Calculated properties

With HISS, we obtain for AlNbHf2 [Cmcm] a density of states within about 0.2 eV of the Fermi energy of 0.540 states/eV per atom.

With GGA-PBEsol, we obtain for CuTiSc2 [P4/mmm] (-1.5% uniaxial strain parallel to [001]) a density of states within about 0.2 eV of the Fermi energy of 1.126 states/eV per atom, a mean magnitude of the group velocity on the Fermi surface of 2.493 10⁵ m/s, a strain energy of 0.628 meV/atom and a σ_uniaxial (tensile > 0) of -0.839 GPa.

With DFT-LDA, we obtain for NiPdSe2 [Pnnm] a density of states within about 0.2 eV of the Fermi energy of 0.557 states/eV per atom.

With HSE06 hybrid DFT, we obtain for CoPtGeSi [P4mm] (remark: doubtful: a missing or small moment may come from starting with too little spin, or none) a density of states within about 0.2 eV of the Fermi energy of 0.332 states/eV per atom, a mean magnitude of the group velocity on the Fermi surface of 5.638 10⁵ m/s, an arithmetic mean of the Voigt and Reuss shear moduli of 68.46 GPa, a Young's modulus (Voigt–Reuss–Hill average) of 183.4 GPa, an elastic stiffness coefficient c11 of 218.0 GPa and an elastic stiffness coefficient c12 of 162.9 GPa.

With DFT-LDA, we obtain for TiWAl6 [C2/m] a density of states within about 0.2 eV of the Fermi energy of 0.246 states/eV per atom.

With DFT-LDA, we obtain for PbIrBa [P4/nmm] a density of states within about 0.2 eV of the Fermi energy of 0.674 states/eV per atom.

With EV93, we obtain for GaFe6Ge [P-6m2] (under biaxial strain of -3% in the (0001) plane) a density of states within about 0.2 eV of the Fermi energy of 0.568 states/eV per atom, a DOS spin polarization near EF of -33.42 % and a maximum spin magnetic moment on a single atom of 2.286 Bohr magnetons.

With mTASK, we obtain for GaNi2Fe [P4/mmm] (at p = 2.5 GPa) a density of states within about 0.2 eV of the Fermi energy of 0.359 states/eV per atom, a mean magnitude of the group velocity on the Fermi surface of 5.116 10⁵ m/s, a DOS spin polarization near EF of -9.42 % and a maximum spin magnetic moment on a single atom of 3.027 Bohr magnetons.

Calculations on CoNi5Al [I4mm] with WC yield a density of states within about 0.2 eV of the Fermi energy of 1.234 states/eV per atom, a DOS spin polarization near EF of -65.68 % and a maximum spin magnetic moment on a single atom of 1.739 Bohr magnetons.

With mBEEF, we obtain for Pd4CoFe3 [C2/m] a density of states within about 0.2 eV of the Fermi energy of 0.472 states/eV per atom, a DOS spin polarization near EF of -43.99 % and a maximum spin magnetic moment on a single atom of 3.260 Bohr magnetons.

With GGA-PBEsol, we obtain for NiCoMnV [Pmmm] (remark: doubtful) a density of states within about 0.2 eV of the Fermi energy of 0.931 states/eV per atom, a mean magnitude of the group velocity on the Fermi surface of 2.834 10⁵ m/s, a DOS spin polarization near EF of 6.00 %, a maximum spin magnetic moment on a single atom of 1.724 Bohr magnetons, a magnetocrystalline anisotropy K per atom (K > 0 for an easy axis) of -0.018 meV/atom and a magneto-crystalline anisotropy energy (MAE) per volume (positive values favour an easy axis) of -0.268 MJ/m³.

With LDA+U, we obtain for ordered Mg0.5Zn0.5CuO2 [Pmm2] a density of states within about 0.2 eV of the Fermi energy of 0.201 states/eV per atom, a DOS spin polarization near EF of -27.48 % and a maximum spin magnetic moment on a single atom of 0.582 Bohr magnetons.

With HSE06 hybrid DFT, we obtain for Cr2B [I4/mcm] (-2% biaxial strain in the (001) plane) a density of states within about 0.2 eV of the Fermi energy of 0.398 states/eV per atom, a strain energy of 14.43 meV/atom and a mean in-plane normal stress in the tension-positive convention of -12.71 GPa.

With mBEEF, we obtain for Ag2USi2 [P4/nmm] a density of states within about 0.2 eV of the Fermi energy of 0.598 states/eV per atom, a DOS spin polarization near EF of 37.61 % and a maximum spin magnetic moment on a single atom of 2.603 Bohr magnetons.

With MVS, we obtain for LiSc2Mg2 [I4/mmm] (remark: doubtful: the average over energy may be far from the value at the Fermi level itself, and can even change the other way) a density of states within about 0.2 eV of the Fermi energy of 0.717 states/eV per atom.

With HISS+SOC, we obtain for TaTiCo3Cu [R3m] (+1.6% uniaxial strain along [0001]) a density of states within about 0.2 eV of the Fermi energy of 0.555 states/eV per atom, a strain energy of 2.941 meV/atom and a σ_uniaxial (tensile > 0) of 4.644 GPa.

With rVV10, we obtain for La2Sb2Te3 [R-3m] a density of states within about 0.2 eV of the Fermi energy of 0.937 states/eV per atom, an arithmetic mean of the Voigt and Reuss shear moduli of 10.98 GPa, a Young's modulus (Voigt–Reuss–Hill average) of 29.39 GPa, an elastic stiffness coefficient c11 of 49.65 GPa, an elastic stiffness coefficient c12 of 21.30 GPa and an elastic stiffness coefficient c13 of 17.70 GPa.

Calculations on Ni3Sn-type InTi3 (+1% uniaxial strain parallel to [1-100]) with rSCAN yield a density of states within about 0.2 eV of the Fermi energy of 0.880 states/eV per atom.

Calculations on AlHfGe [Cmcm] with HSE06 hybrid DFT yield a density of states within about 0.2 eV of the Fermi energy of 0.354 states/eV per atom.

Calculations on AlRh2Fe [P4/mmm] with PBEsol+SOC yield a density of states within about 0.2 eV of the Fermi energy of 0.665 states/eV per atom, a maximum spin magnetic moment on a single atom of 3.123 Bohr magnetons and a highest atom-resolved orbital moment mL in absolute value of 0.047 Bohr magnetons.

Calculations on Ga2Cu2La3 [C2/m] with GGA-PBEsol yield a density of states within about 0.2 eV of the Fermi energy of 0.960 states/eV per atom.

Calculations on PdTaTe4 [Cm] (under biaxial strain of +1% in the (100) plane) with MGGAC yield a density of states within about 0.2 eV of the Fermi energy of 0.535 states/eV per atom.

With r2SCAN meta-GGA, we obtain for W2TiCr2N5 [P3m1] a density of states within about 0.2 eV of the Fermi energy of 0.425 states/eV per atom, a DOS spin polarization near EF of 72.95 % and a maximum spin magnetic moment on a single atom of 1.688 Bohr magnetons.

With GGA-PBEsol, we obtain for Pd2Ag7 [I4/mmm] (remark: doubtful) a density of states within about 0.2 eV of the Fermi energy of 0.327 states/eV per atom.